DFT results

formula; space group; method; remark; alloy formation enthalpy from the Fm-3m parent compounds Ti2MoNi and Ti2MoRh [meV per atom]
Ti4Mo2NiRh; P4/mmm, No. 123; MS-PBEl; doubtful: it includes the strain energy of another functional's geometry; -5.540